Simulation summary

Compound, Symmetry, Functional, Plasma energy ħω_p [eV], rms band velocity at the Fermi level [×10⁵ m/s], λ × ρ_0 [×10⁻¹⁶ Ω m²], Minimum unscreened plasma frequency [eV], "ω_p,max [eV]", Best-axis ρλ [×10⁻¹⁶ Ω m²]
Ti5TaFe4, P4/mmm, DFT (r2SCAN), 3.29, 3.94, 19.1, 2.20, 3.72, 15.0
monoclinic Hf4Pt3Au, Pm, DFT (r2SCAN), 2.95, 3.57, 21.9, 2.27, 3.85, 13.6
tetragonal Rb4NpSe5, I4, r2SCAN+rVV10, 0.83, 1.13, 112, 0.37, 1.34, 56.0
tetragonal Pt2PdAl, P4/mbm, DFT (r2SCAN), 4.18, 3.58, 13.3, 4.00, 4.51, 12.8
tetragonal Tc3P, I-42m, DFT (r2SCAN), 1.83, 1.62, 26.6, 1.70, 2.06, 22.4
CaCo6P4, P-6m2, DFT (r2SCAN), 1.55, 1.70, 39.0, 1.04, 2.24, 19.9
LaPd2Al9, I41/amd, DFT (r2SCAN), 3.68, 5.03, 20.0, 3.10, 4.62, 14.4
tetragonal LaAu2GaAl4, P4/nmm, DFT (r2SCAN), 4.66, 8.56, 20.9, 2.95, 5.31, 16.6
SrRuPF, P4/nmm, DFT (r2SCAN), 2.58, 4.47, 38.6, 0.13, 3.16, 25.8
orthorhombic Zr5Ru6Zn, Immm, DFT (r2SCAN), 4.23, 5.62, 16.5, 3.89, 4.71, 13.8
Ti3N2, R-3c, DFT (r2SCAN), 2.92, 3.10, 19.1, 2.66, 3.39, 14.6
orthorhombic SrAu2Ga, Pnma, DFT (r2SCAN), 3.12, 6.02, 32.7, 2.01, 4.03, 21.5